We ran PBEsol on amorphous Ru48Mo12N40 (melt-quenched) (remark: some light atoms bonded to each other; not fully relaxed; a learned potential made the glass) and found that its shortest distance from Mo to the nearest Mo is 2.69 Å, its shortest distance from Mo to the nearest N is 1.87 Å, its shortest distance from Mo to the nearest Ru is 2.43 Å, its shortest distance from N to the nearest N is 1.22 Å, its shortest distance from N to the nearest Ru is 1.87 Å and its shortest distance from Ru to the nearest Ru is 2.36 Å.
When molybdenum atoms randomly occupying copper lattice sites in Cu (Fm-3m) (defect-to-lattice-site ratio 12.0:100, initial spin moments aligned parallel) is calculated with PBEsol (remark: relaxed without spin), the shortest distance from Mo to the nearest Mo is 2.25 Å, the shortest distance from Mo to the nearest Cu is 2.51 Å and the shortest distance from Cu to the nearest Cu is 2.40 Å.